Calculated properties

compound  space group  case  observed  method  remark  result
monoclinic SbAs$_2$Se$_6$  C2/c  -  -  PBEsol  -  DOS within ~0.4 eV of E$_F$ 0.297 states/eV per atom
6H-SiC  P63mc  O substituting for C (site 3 of 3), 1 in 24  undoped SiC (6H, P63mc): band gap = 3.0 eV (300 K)  HSE06  doubtful: the cell, or its vacuum, may be too small for this result  calculated widest band gap in the vicinity of the Fermi level 0.977 eV; calculated E$_{gap}$ (HOMO-LUMO) 0.977 eV
tetragonal TaPd  P4/nmm  point defect Ca$_{Ta}$, site fraction 1/16  -  HSE06  -  DOS within ~0.4 eV of E$_F$ 0.350 states/eV per atom
KFeSSe  P2  neutral Fe vacancy (site 1 of 2), 32-atom cell  -  r2SCAN  -  net spin magnetisation per cell 2 μ_B; highest spin magnetic moment among all atomic sites 3.357 μ_B